DFT results

crystal; symmetry; case; theory; remark; result
(101) surface of α-cristobalite SiO2 with 4.9 Q³ silanols/nm²; -; band of the symmetric C-H stretch of CH3 bonded to C (one mode per cell) at the reacting site after the step O-H* + SiMe3(OEt) → O-SiMe2(OEt)* + CH4, 1.6 nm² surface cell; r²SCAN+rVV10; "such values missed their lab check in r2SCAN+rVV10; the product may have lower forms"; "harmonic frequency 3028 cm-1; anharmonic vibrational frequency in the Morse approximation 2901 cm-1; ν̃_harm with H replaced by ²H 2179 cm-1"
Ir(111), with a quarter layer of O in fcc hollows (2×2); -; "band of the bend of CH bonded to two C, Ir and Pt (mixed with the bend of CH bonded to two C and Pt; C-C stretch of CH bonded to two C and Pt; the 2nd highest in wavenumber of 4 such; one mode per cell) at the reacting site after the step Pt(MeCp)Me3 → C9H15Pt* + H* (Pt(MeCp)Me3 dissociates at a C-H bond of the ring's methyl), 1.0 nm² surface cell"; rev-vdW-DF2; "such values missed their lab check in r2SCAN+rVV10; the product may have lower forms"; harmonic frequency 988 cm-1
amorphous InGaZnO4 with 6.9 OH per nm²; -; loss peak (mostly the antisymmetric N-C stretch of CH2 bonded to C and N) in the infrared difference spectrum (after less before, reacting groups only, field normal to the surface, 20 cm-1 line width) of the step O-SiH2(NEt2)* + H2O → O-SiH2(OH)* + HNEt2 (earlier: SiH2(NEt2)2 binds at O-H and loses NEt2 as HNEt2), 1.2 nm² cell; r²SCAN+rVV10; "such values missed their lab check in r2SCAN+rVV10; one small patch, and a learned potential made the glass; the product may have lower forms"; harmonic frequency 1178 cm-1
clean Mo(110) surface; -; "band of the rock of CH3 bonded to C (mixed with the twist of CH2 bonded to C and three Mo; the lower in wavenumber of 2 such; one mode per cell) at the reacting site before the step Et* → CH2=CH2* + H* (earlier: Et is adsorbed alone), 1.1 nm² surface cell"; PBEsol; such values missed their lab check in r2SCAN+rVV10; harmonic frequency 910 cm-1
Si(100)-(2×1) with the dangling bond of each dimer atom saturated by H; -; band of the antisymmetric deformation of CH3 bonded to C (12 modes per cell) at the reacting site after the step Si-H* + Mo(NtBu)2(NMe2)2 → Si-Mo(NtBu)2(NMe2)* + HNMe2, 1.2 nm² surface cell; r²SCAN+rVV10; the product may have lower forms; "mean harmonic wavenumber weighted by IR intensity 1478 cm-1; ν̃_harm with H replaced by ²H 1060 cm-1"
wurtzite GaN; P63mc; Li on Ga's site next to P on N's site, charge -2, C3v symmetry, local vibrational mode: the highest of 7, mostly of atoms other than the defect's Li; PBEsol at r²SCAN's lattice; may lie within the host's longitudinal optical band; harmonic vibrational frequency 749 cm-1
amorphous Si3N4 surface carrying 4.3 × 10¹⁴ NH2/cm² and 4.3 × 10¹⁴ NH/cm²; -; "band of the Si-N stretch of NH2 bonded to Si (the lower in wavenumber of 2 such; 2 modes per cell) at the reacting site after the step N-H* + SiMe3(NMe2) → N-SiMe3* + HNMe2, 1.2 nm² surface cell"; rev-vdW-DF2; "such values missed their lab check in r2SCAN+rVV10; one small patch, and a learned potential made the glass; the product may have lower forms"; mean harmonic wavenumber weighted by IR intensity 783 cm-1
bare Ru(0001); -; "band of the antisymmetric N-C stretch of CH3 bonded to N (the highest in wavenumber of 3 such; one mode per cell) at the reacting site after the step Ti(NMe2)4 → Ti(NMe2)3* + NMe2*, 1.0 nm² cell"; r²SCAN+rVV10; "such values missed their lab check in r2SCAN+rVV10; the product may have lower forms"; harmonic frequency 1171 cm-1